YNiHgGe2 in I-4m2, (001) biaxial strain, ε∥ = +2.25%, ε⊥ = 0; r²SCAN-L; computed bandgap: 0.00 eV
Mg3ZnO4 in P4/nmm, -2.25% biaxial strain in the (001) plane; HSE06; computed bandgap: 4.46 eV